Calculated properties

## beta-Li3PO4, Br-for-O substitution (site 3 of 3), 1 out of 16
LAK results
remark: doubtful: it includes the strain energy of another functional's geometry
substitution energy: 6.65 eV

## ordered In0.75Al0.25As in R-3m, rhombohedral, neutral vacant As site (next to 3 Al and 3 In), 32-atom supercell, referenced to the pure elements
r2SCAN meta-GGA results
defect formation energy: 0.42 eV

## Y2NiAl4Si2 in C2/m, monoclinic, Pd-for-Ni substitution, 1 out of 4
HSE06 hybrid DFT results
density of states within about 0.4 eV of the Fermi level: 0.272 states/eV per atom

## Ti12Al4C7P in Pm, monoclinic, pair in the close arrangement
PET-OMat-S (machine-learned potential) results
interaction energy of the pair (negative for attraction): -0.453 eV

## Th2NSbO(100) in I-4m2, tetragonal, slab thickness = 6.0 Å
GGA-PBEsol results
mean distance to the nearest neighbour: 2.401 Å
distance between the film's outermost nuclei: 4.053 Å
shortest distance between two atoms: 2.208 Å

## GaSbO4 in C2/m, monoclinic
optB88-vdW results
energy of formation: -1.48 eV/atom

## YScIn2N4(100) in I-4m2, tetragonal, slab thickness = 11.8 Å
N12-SX results
ionization energy: 4.10 eV

## Cu2SiSe2S in Cmc21
HSE06 hybrid DFT results
calculated band gap: 1.98 eV

## Pt2Ni5Ga2 in C2/m, monoclinic
GGA-PBEsol results
density of states within about 0.2 eV of the Fermi level: 1.137 states/eV per atom

## ordered YTe0.5Se0.5 in R3m, rhombohedral, P-for-Se substitution, 1 out of 7
r2SCAN meta-GGA results
substitution energy: -0.11 eV

## Ga5Al3As8 in P-4m2, Bi substituting for As (next to 1 Al and 3 Ga), 1 in 32
mBEEF results
remark: doubtful: it includes the strain energy of another functional's geometry
substitution energy: 1.44 eV

## Ir3Co4 in P-1, triclinic
HSE06 hybrid DFT results
remark: doubtful: the cells may be in different spin or electronic states, so their differences needn't come from the stated change
spin polarisation near the Fermi level: 16.69 %
largest spin moment on one atom: 2.139 μB

## Ti3Fe2Al(101) in P4/mmm, tetragonal, slab thickness = 11.1 Å
r2SCAN meta-GGA results
density of states within about 0.2 eV of the Fermi level: 0.493 states/eV per atom

## Lu2Si2O7 in P21/c, monoclinic
vdW-DF2 results
mean electron mass: 0.48 m_e

## Pb2SnS2Se in Pm, monoclinic, neutral vacant Pb site (site 3 of 4), 24-atom supercell, referenced to the pure elements
r2SCAN meta-GGA results
defect formation energy: 1.68 eV

## Cd6Te5Se in I222, orthorhombic
GGA-PBEsol results
energy of formation: -0.33 eV/atom

## K2NbSnO6 in Fm-3m, neutral Nb vacancy, 40-atom cell
r2SCAN meta-GGA results
mean outward shift of the defect site's first shell of neighbours: 0.078 Å
largest shift of a host atom: 0.129 Å

## Ti6Rh7Al16 in Fm-3m, Co substituting for Rh (site 1 of 2), 1 in 7
GGA-PBEsol results
substitution energy: 0.94 eV

## VHf2TaC4(11-20) in R-3m, rhombohedral, slab thickness = 4.7 Å
r2SCAN meta-GGA results
mean distance to the nearest neighbour: 2.125 Å
distance between the film's outermost nuclei: 3.211 Å
shortest distance between two atoms: 2.028 Å

## SrLiAgO2 in P-4m2, tetragonal
SevenNet-0 (machine-learned potential) results
volume: 15.8 Å³/atom

## Rb2PdF5 in P4/mmm, tetragonal, Br-for-F substitution (6-fold site), 1 out of 20
r2SCAN meta-GGA results
substitution energy: 2.42 eV

## alpha-quartz GeO2 in P3121, (10-11) surface, 13.8 Å film
AM05 results
ionization energy: 7.39 eV

## ZrPdAg(110) in I4mm, tetragonal, slab thickness = 4.9 Å
rev-vdW-DF2 results
density of states within about 0.2 eV of the Fermi level: 0.837 states/eV per atom

## MgHfZn2(110) in Fm-3m, cubic, slab thickness = 6.9 Å
HSE06 hybrid DFT results
work function: 4.51 eV